First-principles data

At the LDA level, a Te-on-B substitution in B2 Ta3 in P4/mbm (substituted fraction x = 1/12) (remark: doubtful: it includes the strain energy of another functional's geometry) shows a ΔE_sub of 4.87 eV.
At the PET-OMat-S (machine-learned potential) level, S3 Se1 Sn1 V1 in Ima2 shows a V/N of 23.2 Å^3/atom.
According to WC, Fe2 Ge1 O5 in Cmcm has a magnetization M of 1.18 μB per atom.
At the N12 level, the (100) facet of Au3 Cu4 Rh1 in C2/m (8.0 Å thick) (remark: doubtful: it includes the strain energy of another functional's geometry) shows a surface energy σ of 1.46 J m⁻².
According to r²SCAN+D3(BJ)-ATM+SOC, a neutral Sn vacancy (site 3 of 4) in Cu2 Sn7 Sr3 in P2/m (cell size N_atoms = 24) has a near-Fermi-level density of states (DOS, window half-width ≈ 0.4 eV) of 0.370 states/eV per atom.
According to LDA, a neutral Co vacancy in Co2 La9 Sn3 in P-3m1 (28-atom supercell, elemental reference states) (remark: doubtful: it includes the strain energy of another functional's geometry) has an E_f of 0.20 eV.
According to HSE, the (001) facet of Co1 Pt1 in P4/nmm (14.4 Å thick) has a work function φ of 5.52 eV.
According to PET-OMat-S (machine-learned potential), the (100) surface of CaGa2SiN4 in I-42m (12.3 Å film) has a surface energy σ of 2.07 J m⁻².
At the HSE level, MgScNiCu in F-43m shows a near-Fermi-level density of states (DOS, window half-width ≈ 0.4 eV) of 0.517 states/eV per atom.
At the r²SCAN+SOC level, the (001) facet of Si1 Ta1 Zr1 in I4/mmm (7.3 Å thick) (remark: doubtful) shows a near-Fermi-level density of states (DOS, window half-width ≈ 0.2 eV) of 0.550 states/eV per atom.
According to r²SCAN, an Al-on-Ni substitution (next to 1 Co, 1 Ge, 7 Ni and 4 Si) in Co1 Ge2 Ni7 Si2 in Pm (substituted fraction x = 1/14) has a ΔE_sub of 0.71 eV.
At the GGA-PBEsol level, the (110) facet of Bi1 In1 Mg1 Sn1 in P4mm (12.2 Å thick) shows a surface energy σ of 0.46 J m⁻².